Calculated properties

an O vacancy with added S near the interface of amorphous SiO2 on amorphous InGaZnO4 (model 2), 1.7 Å into the amorphous SiO2 from interface 1 by r²SCAN (remark: one site in one model; includes a wider rearrangement of the stack; not checked against measurements) -> binding energy of S relative to a free S atom (positive if bound), charge state +2 before and after binding 3.85 eV, Eb(S) at EF = EV of a-InGaZnO4 (vs. free S atom, Eb > 0 means bound) 3.85 eV, binding energy Eb referenced to an isolated S atom, positive for a bound state, for the Fermi level at the middle of the amorphous InGaZnO4 band gap 4.21 eV
oxygen vacancy with incorporated sulfur near the interface between amorphous Al2O3 and the amorphous InGaZnO4 beneath it, distance from interface 1 into the amorphous InGaZnO4: 2.4 Å by r²SCAN (remark: one site in one model; a nearby site is lower; a lower state of another sort isn't counted; a lower structure may be missing; not checked against measurements) -> sulfur binding energy (positive when bound, relative to the free atom) for EF at the bottom of the conduction band of amorphous InGaZnO4 4.47 eV